Simulation summary

Within r²SCAN+rVV10, the reaction O-SiCl3* + H2O + pyridine → O-SiCl2(OH)* + pyridine·HCl (co-reactant's ligand exchange; following O-H* + SiCl4 → O-SiCl3* + HCl; the grafted Si is bonded to one O of the surface) on SiO$_{2}$(101) (α-cristobalite, 4.9 single silanols/nm²) (lateral cell size 1.63 nm²) is found to have a slab HOMO energy vs. vacuum before reaction of -8.24 eV, a vacuum-aligned lowest empty level of the slab before the surface reaction of -1.61 eV, a highest occupied orbital energy E$_{HOMO}$ of the reacted slab (vacuum level at zero, any gaseous product desorbed) of -7.78 eV and an energy of the slab's lowest unoccupied state relative to the vacuum level after reaction and removal of any gas-phase product of -1.25 eV.